First-principles data

Formula  Space group  Case  Functional  Remark  Result
LaYGeSe  R3m  -  vdW-DF3-opt2  doubtful: the average over energy may be far from the value at the Fermi level itself, and can even change the other way  density of electronic states g(E) within roughly 0.4 eV on either side of the Fermi level 0.339 states/eV per atom
Ca4HfNb3N8  R-3m  -  mBEEF  -  density of electronic states g(E) within roughly 0.4 eV on either side of the Fermi level 0.297 states/eV per atom
BaIrSnGe  P4/nmm  -  r2SCAN  -  density of electronic states g(E) within roughly 0.4 eV on either side of the Fermi level 0.382 states/eV per atom
IrPd3Al4  R3  Si substituting for Al (next to 6 Al, 2 Ir and 5 Pd), 1 in 16  r2SCAN+SOC  -  density of electronic states g(E) within roughly 0.4 eV on either side of the Fermi level 0.342 states/eV per atom
Sr2PtNi3Ge4  C222  -  PBEsol  -  density of electronic states g(E) within roughly 0.4 eV on either side of the Fermi level 0.568 states/eV per atom
TiRuGe  Pnma  As substituting for Ge, 1 in 8  HISS  -  density of electronic states g(E) within roughly 0.4 eV on either side of the Fermi level 0.257 states/eV per atom
Sc8CS4  R-3m  -  LDA  -  density of electronic states g(E) within roughly 0.4 eV on either side of the Fermi level 0.591 states/eV per atom
Ba6Pt2Au  P-31m  -  r2SCAN+D3(BJ)  -  density of electronic states g(E) within roughly 0.4 eV on either side of the Fermi level 0.668 states/eV per atom
NbW3Se6Te2  P3m1  Sb substituting for Te (site 1 of 2), 1 in 8  MN15-L  -  density of electronic states g(E) within roughly 0.4 eV on either side of the Fermi level 0.347 states/eV per atom
SrMgRh4  F-43m  neutral Sr vacancy, 24-atom cell  PBEsol  -  density of electronic states g(E) within roughly 0.4 eV on either side of the Fermi level 1.188 states/eV per atom
Ta4IrRhNi16  P-1  -  BLYP  doubtful: the average over energy may be far from the value at the Fermi level itself, and can even change the other way  density of electronic states g(E) within roughly 0.4 eV on either side of the Fermi level 0.989 states/eV per atom
CoPd2Ni4  R3m  Ag_Pd (next to 3 Co, 3 Ni and 6 Pd), 25% Ag  PBEsol  -  density of electronic states g(E) within roughly 0.4 eV on either side of the Fermi level 1.384 states/eV per atom; spin polarization near EF -62.22 %; total spin moment per cell 9.443 μ_B; largest on-site spin moment 1.845 μ_B
La8Ge5As  I-4  neutral C_i, 28-atom cell  HSE03  -  density of electronic states g(E) within roughly 0.4 eV on either side of the Fermi level 0.493 states/eV per atom
RuAgO4  C2/c  -  PBEsol  -  density of electronic states g(E) within roughly 0.4 eV on either side of the Fermi level 0.499 states/eV per atom
Ti3ZnN  P6_3/mmc  O_N, 1 in 6  HSE06  -  density of electronic states g(E) within roughly 0.4 eV on either side of the Fermi level 0.249 states/eV per atom
La2Pt3InGe4  P-4m2  neutral Ge-on-Pt antisite (5-fold site), 30-atom cell  SG4  -  density of electronic states g(E) within roughly 0.4 eV on either side of the Fermi level 0.305 states/eV per atom
IrSb  P6_3/mmc  -  HSE06  -  density of electronic states g(E) within roughly 0.4 eV on either side of the Fermi level 0.370 states/eV per atom
RuAl6  Cmcm  -  HSE03+SOC  -  density of electronic states g(E) within roughly 0.4 eV on either side of the Fermi level 0.237 states/eV per atom
Sc4Ru2NiGa  R-3m  -  PBEsol  -  density of electronic states g(E) within roughly 0.4 eV on either side of the Fermi level 0.538 states/eV per atom
SnSiGe2  P3m1  Sb_Si (next to 1 Ge and 3 Si), 1 in 8  PBEsol  -  density of electronic states g(E) within roughly 0.4 eV on either side of the Fermi level 0.245 states/eV per atom
HfTiAg2  P4mm  Nb_Hf, 1 in 8  PBEsol  -  density of electronic states g(E) within roughly 0.4 eV on either side of the Fermi level 0.587 states/eV per atom
CoPtNi3Al3  P4mm  neutral Ni-on-Co antisite, 32-atom cell  r2SCAN+rVV10  -  density of electronic states g(E) within roughly 0.4 eV on either side of the Fermi level 0.667 states/eV per atom
Ca6Zn5Ga  C2/m  Cd substituting for Zn (site 2 of 3), 1 in 15  r2SCAN  -  density of electronic states g(E) within roughly 0.4 eV on either side of the Fermi level 0.563 states/eV per atom
Sr2IrPt3Ga4  C222  In_Ga (site 3 of 3), 1 in 12  PBEsol  -  density of electronic states g(E) within roughly 0.4 eV on either side of the Fermi level 0.432 states/eV per atom